HSE06-D3(BJ)//r2SCAN+rVV10 predicts that the ligand transfer F* + Si(CH3)3(NMe2) → NMe2* + SiF(CH3)3, which hands NMe2 to a top Ga atom (originally bonded to 3 F and 2 O) on fluorinated β-Ga2O3(010), with 11.6 F per nm² (1.37 nm² cell) (remark: not checked against measurements; the surface is metastable, as it has a lower form) has a ΔE$_{ads}$ before reaction (negative if bound) of -1.71 eV, a reaction energy from the separated reactants to the separated products of -1.53 eV and a reaction energy from the separated reactants to the adsorbed products, before desorption of -1.22 eV.
HSE06 predicts that As on N's site next to Li on Ga's site in wurtzite GaN [P63mc] (charge +1, spin 1/2, about C1 symmetry, nucleus: Ga with 4 N at 1.93 to 1.97 Å and 1 Li at 2.58 Å, 4.12 Å from the atom with the most spin) (remark: a lower, rearranged state exists; the isotropic part lacks core polarization) has a Fermi contact term for ⁶⁹Ga of -23.6 MHz and an anisotropic part (A∥ − a$_{iso}$)/2 of the ⁶⁹Ga hyperfine interaction of 1.85 MHz.
LAK on r2SCAN geometries predicts that GaN (P63mc) with P on 6.25% of the N sites (2.7×10²¹ cm⁻³) (periodic array of neutral dopants, at the undoped r2SCAN lattice, no spin-orbit coupling) (remark: not checked against measurements) has a ratio of doped to pristine conduction band velocity where E$_F$ would lie with one electron per dopant, corrected for the array's zone folding of 1, a Bloch character of the unfolded conduction band at the filling level for one electron per dopant atom of 81 %, a P-projected weight of the conduction band at the E$_F$ expected for one electron per dopant of 0.9 % and a projected weight of the undoped conduction band on the atom to be replaced, at the level one electron per dopant would reach of 4.0 %.
r2SCAN predicts that (001) cleavage of iridium monosilicide [Pnma] (isostructural with MnP, b axis shortest and c longest, split between layers 0.79 Å apart to give two silicon-terminated surfaces) (remark: not checked against measurements; r2SCAN probably overstates the clean faces' magnetism) has a relaxed work of separation W$_{sep}$ in the 1×1 surface cell (both surfaces combined) of 4.79 J/m², a sum of the unrelaxed surface energies of the two cleavage faces (γ$_1$ + γ$_2$) of 5.22 J/m², a peak tensile stress in unrelaxed cleavage of 36.2 GPa, an opening displacement at peak traction of 0.52 Å and an unrelaxed cleavage energy per broken bond of 0.98 eV.
r2SCAN gives one N atom captured by the Al monovacancy in AlTa$_2$C [P6$_3$/mmc] (N with 3 Al and 2 Ta neighbors) a smallest ħω of the three localized N modes in a rigid host lattice of 69 meV, an energy quantum of the second-highest of the three localised nitrogen vibrations with the host held fixed of 71 meV and a vibrational quantum hν of N in a rigid host (stiffest of three modes) of 74 meV.
RPBE//rev-vdW-DF2 predicts that Al(N(CH3)2)3 adsorbed on Al-terminated θ-CuAl2(001) precovered with 1.1 iPr-amd per nm² (1.83 nm² cell, iPr-amd: N,N'-diisopropylacetamidinate) (remark: the same calculation in rev-vdW-DF2 missed its lab check on clean surfaces; the surface itself rearranges) has an E$_{ads}$ (negative if bound) of -0.11 eV and a weakening of adsorption relative to the clean surface (positive if weaker) of 0.97 eV.
r2SCAN predicts that an O atom (bonded to 2 In and 2 Zn; 3.91 Å from the defect) at interstitial H (charge -1; as H on metal; nearest metals Zn at 1.6 Å, Zn at 1.7 Å, Zn at 3.2 Å, Zn at 3.2 Å and Zn at 3.2 Å) in amorphous ternary oxide containing indium and zinc in a mole ratio of 1 to 2 (remark: not checked against measurements; a learned potential made the glass; usually not the lowest form at this charge; without the cell's charged background, about 0.2 eV higher per unit of positive charge; with the core hole its sign may differ) has an initial-state O 1s core-level shift (CLS) from the mean O binding energy in the defect-free film of -0.25 eV and an initial-state O 1s core-level shift (CLS) from the same atom's binding energy in the pristine structure of 0.05 eV.
HSE06 predicts that V_O near the Al$_2$O$_3$/In$_{0.5}$Ga$_{0.5}$As(110) interface (0.3 Å into the amorphous Al2O3 from interface 1, the upper (110) face of In0.5Ga0.5As against Al2O3, at a site bonded to 2 Al + 1 Ga) (remark: one site in one model; one charge is only metastable; includes a wider rearrangement of the stack; the carrier is trapped on other atoms nearby; not converged with the cell's size; this method missed its lab check) has a defect transition level (+1/0) above E$_V$ of In$_{0.5}$Ga$_{0.5}$As of -0.07 eV, a thermodynamic transition level (+1/0), energy below the conduction band edge of In$_{0.5}$Ga$_{0.5}$As of 0.59 eV, a (+1/0) charge transition level above the VBM of amorphous Al$_2$O$_3$ of 4.02 eV and a CTL (+1/0) depth below the a-Al$_2$O$_3$ CBM of 1.42 eV.
r2SCAN on r2SCAN+rVV10 geometries gives a surface N atom (bonded to 5 Ta, and to W of the adsorbate; 0.6 Å below the adsorbate-free surface's top heavy atom) beside intact adsorbed WCl5 on TaN(100) (cubic, clean, distorted) (surface concentration Γ = 0.65 nm⁻²) (remark: the thin slab distorts; the surface is metastable, as it has a lower form) a ground-state Bader charge of N of -1.74 e and a Bader charge of N with the core hole (hole charge included) of -1.45 e.
rev-vdW-DF2 predicts that SiHCl$_3$* on Mo$_3$Si(110) (Si-terminated) with 17.7 Mo per nm² pre-adsorbed (A = 1.35 nm²) (remark: an adsorbed state may be short-lived; it may split as it lands) has a d$_{min}$(Cl–Mo), adsorbate Cl to surface Mo of 2.55 Å, a length of the longest Cl-Si bond within the adsorbed species of 2.12 Å and a Si–H bond length in the adsorbate of 1.49 Å.
RPBE+D4 predicts that N at the coincidence interface of Mo(110) with two sheets of graphene (one solute atom per 1.12 nm², matched at 16:22 surface cells, rotated by 6.2°, graphene strained by -0.1% and -2.6%) (remark: the same calculation in r2SCAN missed its lab check; an idealized interface, with no sites tried inside the graphene; its dispersion energy is unsure; its electronic state is unsure) has a Rice–Wang ΔW$_{sep}$ per solute atom (solute on the graphene fracture surface, < 0 if embrittling) of 5.10 eV.
transition-state theory on PBEsol with r2SCAN+rVV10's prefactor predicts that an isolated Cr adatom at the B-type step (triangular microfacet) on Ag(111) (remark: the same calculation in r2SCAN+rVV10 missed its lab check on barriers; the prefactor is assumed, and may be tenfold off; only a scale, as the barrier is under 3 kT) has an exchange rate per path for step descent at 400 °C of 9.9e+10 s⁻¹.
harmonic transition-state theory on r2SCAN+rVV10//rev-vdW-DF2 gives the reaction Si2Cl6* → 2 SiCl3* on Si-terminated CoSi2(111) precovered with 3.4 acac per nm² (1.49 nm² cell, acac: acetylacetonate) (remark: the same calculation in rev-vdW-DF2 missed its lab check on clean surfaces' barriers; the layer has a lower arrangement that the search missed; counts from the reactant's rearranged layer; the top may be too high, as its layer is in a higher form than the reactant's; the barrier may be too low, as DFT didn't follow the whole path; may be too fast, as any rise to the separated fragments isn't counted) a log10 of the reactive sticking coefficient at 300 °C, neglecting site blocking by the layer of -21.7.
r2SCAN predicts that amorphous indium tungsten zinc oxide (In:W:Zn = 3:1:2 in atomic ratio) with interstitial hydrogen (simulation cell of 155 atoms, sample ID 2, Fermi level at the conduction band bottom, energies vs. ½H$_2$) (remark: a learned potential made the glass; not checked against measurements) has a formation energy of the energetically most favourable site, charge +1 of -0.66 eV and a ΔE$_f$(q = -1) at the lowest-energy site, with q = -1 limited to the hydride of 0.20 eV.
PBEsol predicts that the band of the N-H stretch of hydrogen-bonded NH bonded to Hf and Si (one mode per cell) at the reacting site after the step N-H* + HfCl4 → N-HfCl3* + HCl on (10$\bar{1}$0) face of beta-Si$_3$N$_4$ carrying 4.5 NH$_2$ sites and 4.5 NH sites per nm² (simulation cell of 1.3 nm²) (remark: the product may have lower forms) has a mean bond length ⟨r⟩ of the stretching bonds of 1.037 Å.
r2SCAN ΔSCF on r2SCAN+rVV10 geometries gives a surface Hf atom (bonded to 6 O, and to F of the adsorbate; 1.8 Å below the adsorbate-free surface's top heavy atom) beside intact adsorbed SF4 on OH-terminated m-HfO$_2$($\bar{1}$11) (terminal OH: 2.3 nm⁻², bridging OH: 2.3 nm⁻²) (surface concentration Γ = 0.76 nm⁻²) (remark: its lab check passed, but had no case like this; partly dissociated, with a bond stretched by over 18%; its calibration, in a metal, may not carry over; at best metastable, as a reacted form is lower; less sure for a transition metal in a compound) a Hf 4f7/2 BE (vs. E$_{vac}$ of the adsorbate-free surface, one-point calibration to experiment) of 21.51 eV.
r2SCAN ΔSCF on r2SCAN+rVV10 geometries gives an N atom (in C10H24N3W; bonded to C and W) of the adsorbed product of the step W(NtBu)2(NMe2)2 → W(NtBu)2(NMe2)* + NMe2* on clean TiN(100) slab (surface concentration Γ = 0.86 nm⁻²) (remark: not checked against measurements; the product may have lower forms) a core-level N 1s binding-energy shift (relative to N bonded to C and W in gaseous W(NtBu)2(NMe2)2, after adding the adsorbate-free surface's work function) of -1.93 eV, an initial-state part of the N 1s shift (relative to N bonded to C and W in gaseous W(NtBu)2(NMe2)2, after adding the adsorbate-free surface's work function) of 0.05 eV and a final-state (screening) part of the N 1s shift (relative to N bonded to C and W in gaseous W(NtBu)2(NMe2)2, after adding the adsorbate-free surface's work function) of -1.98 eV.
PBEsol ΔSCF on r2SCAN+rVV10 geometries predicts that a B atom (in B2H6; bonded to 4 H, and to Cu of the surface) of reacted B2H6 (rearranged) on clean Cu$_2$O(111) slab (surface concentration Γ = 0.81 nm⁻²) (remark: not checked against measurements; another termination may be more stable; the surface is metastable, as it has a lower form; includes a rearrangement of the slab; other products may be lower) has a ΔE$_B$(B 1s) relative to B coordinated by 4 H and one B in B$_2$H$_6$ gas of -3.10 eV.
r2SCAN predicts that silver substituting for hafnium (AgHf) in HZO [Pc] (polar orthorhombic phase, alternating Hf/Zr (001) layers, charge state -1) (remark: such values missed their lab check, which had only other elements) has an initial-state Hf 4f BE shift vs. pristine bulk (one atom, 3.7 Å from defect center) of -0.32 eV.
HSE06 predicts that a defect pair of nitrogen substituting for oxygen and nitrogen substituting for oxygen (NO–NO) in monoclinic zirconia (defect charge -1, S = 1/2, O positions (4 × Zr, d$_{avg}$ = 2.21 Å) and (4 × Zr, d$_{avg}$ = 2.21 Å), approx. point symmetry -1 (C$_i$)) (remark: this charge is never the stable one) has a N↑ − N↓ summed over all N atoms of 0.86 electrons, a N↑ − N↓ summed over all O atoms of 0.10 electrons and a N↑ − N↓ summed over all Zr atoms of 0.04 electrons.
rev-vdW-DF2 predicts that an ordered monolayer of the carboxylic acid C9H18O2 (R-COOH → RCOO* + ½ H2, R = octyl) on bare Re(0001) substrate (surface density 5.08 molecules per nm², 1 in each cell) (remark: this kind of calculation missed its lab check; such tilts were far too large) has an angle between the chain axis and the surface normal of 26 degrees.
PBEsol ΔSCF on HSE06 geometries predicts that an Al atom (bonded to 1 H at 1.66 Å and 5 O at 1.80 to 2.01 Å; bonded to the added H; 3.6 Å into the amorphous Al2O3 from the interface at the N face (000-1) of GaN) at interstitial H (charge -1; 3.2 Å into the amorphous Al2O3 from the interface at the N face (000-1) of GaN) in a stack of Al2O3 on GaN(0001) (remark: atoms' shifts narrowly missed their lab check; one small model of the interface; the glass has partly ordered; includes a wider rearrangement of the stack; the frozen core made Al's shifts 12% off in test molecules) has an Al 2p core-level shift with respect to the mean binding energy in the interior of a-Al$_2$O$_3$ without the defect of -1.09 eV, an Al 2p ΔBE (initial-state part, ref. mean BE inside a-Al$_2$O$_3$ without the defect) of -0.87 eV and a final-state term in ΔE$_B$(Al 2p), taking the interior mean of the defect-free amorphous Al$_2$O$_3$ as zero of -0.22 eV.
r2SCAN+rVV10 gives the band of the antisymmetric Si-Cl stretch of Cl bonded to Si (one mode per cell) at the reacting site after the step O-H* + Si(nPr)Cl3 → O-Si(nPr)Cl2* + HCl on amorphous SiO$_2$ slab bearing 4.1 OH per square nanometer of surface (simulation cell of 1.5 nm²) (remark: one small patch, and a learned potential made the glass; the product may have lower forms) a mean bond length ⟨r⟩ of the stretching bonds of 2.055 Å and a bond-projected interatomic force constant in Cartesian coordinates of 13.7 eV/Å².
r2SCAN + harmonic transition-state theory gives sulfur interstitial migration in titanium disilicide [Cmcm] (kick-out path with S replacing lattice Si, fastest axis [001], H$_2$S and H$_2$ partial pressures of 1 bar each, dilute limit, compound formation neglected) (remark: not checked against measurements; an unconverged hop may be higher) a log10 P (permeability in atoms/m/s, T = 100 °C) of -60.3, a log10 P (permeability in atoms/m/s, T = 400 °C) of -24.6 and a log10 P (permeability in atoms/m/s, T = 800 °C) of -8.0.